Lu₂Th(CN₂)₅(210) surface (Pmmm, #47) by r2SCAN (remark: may be polar) → surface energy per unit area 0.87 J m⁻²
TiNiAl (Imma, #74) by r2SCAN → ΔHf -0.55 eV/atom
HfPd₂Ag₂ (Cmmm, #65) by PBEsol → crystal density 12.40 g/cm³, energy above the convex hull of competing phases 57 meV atom⁻¹, density of states at the Fermi level 0.24 per eV per atom
Zr2Si3 (Pmma) by r2SCAN → crystal density 5.18 g/cm³, energy above the convex hull of competing phases 3 meV atom⁻¹, cohesive energy 5.86 eV/atom, density of states at the Fermi level 0.23 per eV per atom
Zr₁₂CdTlC₆Te₄ (P-6, #174) by r2SCAN → crystal density 7.55 g/cm³, cohesive energy 6.17 eV/atom, density of states at the Fermi level 0.191 per eV per atom
NaLi₁₅O₈(110) surface (F-43m, #216) by r2SCAN → surface energy per unit area 0.69 J m⁻²
Hf₃CuBe₅ (P-62m, #189) by r2SCAN → average volume per atom 13.4 A^3/atom
Ag3VS4 (I-42m) by r2SCAN+rVV10 → crystal density 4.79 g/cm³, energy above the convex hull of competing phases 12 meV atom⁻¹, cohesive energy 3.80 eV/atom
Sc₂SbSe (Pmmn, #59) by r2SCAN → G-modulus 48 GPa, Young modulus 119 GPa
Fe₂Ga(AsO₄)₃ (C2, #5) by HSE06 → calculated E_gap 4.51 eV
Ir₃Ge₂ (P-3m1, #164) by r2SCAN → G-modulus 75 GPa, Young modulus 202 GPa
ZnBe₃Te₄ (Pmn2₁, #31), interstitial H atom (Hᵢ) by r2SCAN, against HSE06's band edges → donor transition level below the conduction band minimum 1.89 eV, defect acceptor level above the valence band edge 0.71 eV, depth of the deepest CTL from the closest band edge 0.71 eV, E_f(H_i⁺, EF = E_VBM) 1.50 eV
LiHgZn3InS6 (C2) by r2SCAN → average volume per atom 21.5 A^3/atom
B2 NiAl by r2SCAN → root-mean-square Fermi speed ⟨v_F²⟩^(1/2) 7.83 10⁵ m/s, a-axis plasma energy ħω_p 7.34 eV, plasma energy along the b direction 7.34 eV, c-axis plasma frequency 7.34 eV
TaV₂O₆ (P1, #1) by r2SCAN+U → K0 157 GPa
YbTi₈O₆ (P2/m, #10) by r2SCAN (remark: the magnetic order is undecided) → maximum atomic magnetic moment μ_max 0.26 Bohr magnetons, μ0M 0.02 T, spin polarization ratio at the Fermi energy (absolute value) 50 %, energy of the lowest non-ferromagnetic order relative to the ferromagnetic state 0.0 meV per magnetic atom
α-HgS by r2SCAN+rVV10 → weighted surface energy of the Wulff shape 0.37 J m⁻², Wulff area fraction of the main facet family 46 %, flatness of the equilibrium crystal shape 1, elongation of the Wulff polyhedron 1.55, sphericity Ψ of the equilibrium particle shape 0.89, formation energy of a 5-nanometer particle -0.167 eV/atom
cubic BaSnO3 (Pm-3m) by r2SCAN → ΔHf -2.46 eV/atom
CoNi₉ (Cmc2₁, #36) by r2SCAN → net spin moment 0.85 μB/atom [expt.: Co0.1Ni0.9 (alloy, fcc, Fm-3m): saturation moment per atom = 0.712 μB (298 K)]
Zn₂InAsTe₂ (Pmn2₁, #31) by r2SCAN+rVV10 → ΔHf -0.47 eV/atom
Ti2W5N8 (Cmmm) by LDA → K0 290 GPa
Zn2BeS3 (Cc) by r2SCAN+rVV10 → average volume per atom 17.6 A^3/atom
Pb₁₆PdZr₃Ti₁₂O₄₈ (Pm, #6) by HSEsol → calculated Eg (with SOC) 2.86 eV, crystal density 8.05 g/cm³, energy above the convex hull of competing phases 40 meV atom⁻¹
Hf₃Zr₅O₁₅ (Fmm2, #42) by r2SCAN → ΔHf -3.61 eV/atom
YVO4 (I41/amd) by r2SCAN+rVV10 → net spin moment 0.00 μB/atom
Sr₃Rh₈O₁₆ (Pmm2, #25) by r2SCAN → K0 104 GPa
Li₄RhH₄F (I4/m, #87) by r2SCAN+rVV10 → ΔHf -0.84 eV/atom
olivine-type Mg₂SiSe₄ by r2SCAN+rVV10 → calculated E_gap 2.57 eV
Zr₂IrPtAuHg (Amm2, #38) by r2SCAN → G-modulus 61 GPa, Young modulus 162 GPa
La₃NTe₃(100) surface (I4₁32, #214) by r2SCAN (remark: perhaps lowered by a distortion) → surface energy per unit area 0.11 J m⁻²
RaAl₃Si (P4/nmm, #129) by r2SCAN → average volume per atom 23.5 A^3/atom
Sc5SbSe4 (Immm) by r2SCAN → average volume per atom 21.4 A^3/atom